{"formula": "protolysis RuOF4 + (CH3)2NNH2 → RuO(CH3N(CH3)NH)F3 + HF (gas phase)", "xc": "r2SCAN-D4//ωB97X-D3(BJ)", "remark": "the same calculation in ωB97M-V missed its lab check on transition metals' reaction enthalpies; spin-contaminated", "enthalpy change from reactants to products at 298 K [kJ mol⁻¹]": -131.3}